Simulation summary

amorphous Al2O3 with 7.2 F per nm², ligand transfer F* + SiBr4 → Br* + SiFBr3, which hands Br to a top Al atom (originally bonded to 2 O and 2 F), 1.11 nm² cell by transition-state theory on ωB97M-V//r²SCAN+rVV10 (remark: r2SCAN+rVV10 missed its lab check on barriers; one patch of a glass that a learned potential made; the surface is metastable, as it has a lower form) => common logarithm of the reaction frequency per free site in s⁻¹ at 150 °C, gas supplied at 1 Torr -1.3, common logarithm of the reaction frequency per free site in s⁻¹ at 250 °C, gas supplied at 1 Torr -1.0, common logarithm of the reaction frequency per free site in s⁻¹ at 350 °C, gas supplied at 1 Torr -0.8, base-10 logarithm of the forward rate constant in s⁻¹ at 150 °C, with the adsorbed state as the initial state 3.0, base-10 logarithm of the forward rate constant in s⁻¹ at 250 °C, with the adsorbed state as the initial state 4.7, base-10 logarithm of the forward rate constant in s⁻¹ at 350 °C, with the adsorbed state as the initial state 5.8
amorphous SiO2 slab carrying 4.1 F atoms per nm² of surface, etch step (*O)SiF3 + NF3(g) → *ONF2 + SiF4(g) (NF3 breaking the last Si-O back bond; once the site has reacted with 1 HF), initial coordination shell of the reacting Si: 3 F at 1.56, 1.57 and 1.57 Å plus 1 O at 1.61 Å, scissile bond 1.61 Å, supercell area 1.45 nm² by transition-state theory on rev-vdW-DF2//r²SCAN+rVV10 (remark: r2SCAN+rVV10 missed its lab check on barriers; a lower path may exist; one patch of a glass that a learned potential made; one site of one small amorphous model; the surface is metastable, as it has a lower form) => decadic logarithm of the barrier-crossing frequency per vacant site in s⁻¹ from the gas at 1 Torr and 25 °C -27.4, decadic logarithm of the barrier-crossing frequency per vacant site in s⁻¹ from the gas at 1 Torr and 250 °C -15.0, decadic logarithm of the barrier-crossing frequency per vacant site in s⁻¹ from the gas at 1 Torr and 600 °C -8.2, log10 of the forward rate constant (s⁻¹) at 25 °C, starting from the adsorbed reactant -18.8
hydroxylated m-HfO2(-111) with 2.3 terminal and 2.3 bridging OH groups per nm², reaction O-AlMeCl* + H2O → O-AlCl(OH)* + CH4 (co-reactant's ligand exchange; following O-H* + AlMe2Cl → O-AlMeCl* + CH4; the grafted Al is bonded to one O and one OH of the surface), surface supercell of 1.31 nm² by transition-state theory on ωB97M-V//r²SCAN+rVV10 (remark: r2SCAN+rVV10 missed its lab check on barriers; a higher saddle may lie on the way; a lower path may exist; the barrier may be largely the molecule's release from another site) => log10 of the number of barrier crossings per second per free site from the gas at 1 Torr, 400 °C -2.1, base-10 logarithm of the rate constant (s⁻¹) at 100 °C, with the adsorbed state as the initial state -12.3, base-10 logarithm of the rate constant (s⁻¹) at 200 °C, with the adsorbed state as the initial state -6.9, base-10 logarithm of the rate constant (s⁻¹) at 300 °C, with the adsorbed state as the initial state -3.5, base-10 logarithm of the rate constant (s⁻¹) at 400 °C, with the adsorbed state as the initial state -1.0
Ge(100)-2×1 with the dangling bond of every dimer atom saturated by one H, etch step (*Ge)2(*GeH)GeCl + HCl(g) → (*Ge)2GeCl2 + *GeH2 (HCl breaking the Ge-Ge dimer bond), in-plane cell area of 1.28 nm² by transition-state theory on rev-vdW-DF2//r²SCAN+rVV10 (remark: r2SCAN+rVV10 missed its lab check on barriers) => decadic logarithm of the barrier-crossing frequency per vacant site in s⁻¹ from the gas at 1 Torr and 25 °C -14.7, decadic logarithm of the barrier-crossing frequency per vacant site in s⁻¹ from the gas at 1 Torr and 250 °C -7.1, decadic logarithm of the barrier-crossing frequency per vacant site in s⁻¹ from the gas at 1 Torr and 600 °C -2.9, log10 of the forward rate constant (s⁻¹) at 25 °C, starting from the adsorbed reactant -9.6, log10 of the forward rate constant (s⁻¹) at 250 °C, starting from the adsorbed reactant -0.2, log10 of the forward rate constant (s⁻¹) at 600 °C, starting from the adsorbed reactant 4.8